Task: estimate the HSE result for MgSc2N (P63/mmc) (+3% biaxial strain in the (0001) plane).
Answer: density of states within about 0.2 eV of the Fermi level 0.692 states/eV per atom